First-principles data

Task: estimate the r2SCAN+rVV10 result for polar orthorhombic (Pca21) ZrO2 with Lu on 12.5% of the cation sites and Ta on 12.5% of the cation sites (stress-free, one quasi-random Zr24Lu4Ta4O64 cell).
Answer: Z*(Lu), mean 3.93 e, Z*(Zr), mean 5.38 e, Z*(Ta), mean 6.30 e and Z*(O), mean -2.66 e

Q: What does r2SCAN+rVV10 give for P42/nmc-phase Hf₀.₅Zr₀.₅O₂ whose cation sites are 6.25% Lu and whose O sites are 1.56% vacant, the vacancies compensating the dopant (epitaxially strained to the (111) plane of the polar phase at +2% biaxial strain, in its own lowest-energy orientation, single Hf₁₅Zr₁₅Lu₂O₆₃ SQS) (remark: the tetragonal cell is distorted, and is tetragonal only on average)?
A: The Z*(Lu), mean is 3.90 e, the Z*(Hf), mean is 5.19 e, the Z*(Zr), mean is 5.34 e and the Z*(O), mean is -2.63 e.

Q: What does r2SCAN+rVV10 give for P42/nmc-phase HfO₂ whose cation sites are 18.8% Lu and whose O sites are 4.69% vacant, the vacancies compensating the dopant (stress-free, Hf₂₆Lu₆O₆₁ SQS supercell, one configuration) (remark: the tetragonal cell is distorted, and is tetragonal only on average; nearer to cubic than to tetragonal)?
A: The Z*(Lu), mean is 3.87 e, the Z*(Hf), mean is 5.19 e and the Z*(O), mean is -2.59 e.

Q: What does r2SCAN+rVV10 give for polar orthorhombic HfO₂ (space group 29) with cation-site Lu at 6.25% and compensating O vacancies on 1.56% of the O sublattice (stress-free, Hf₃₀Lu₂O₆₃ SQS supercell, one configuration)?
A: The Z*(Lu), mean is 3.84 e, the Z*(Hf), mean is 5.17 e and the Z*(O), mean is -2.58 e.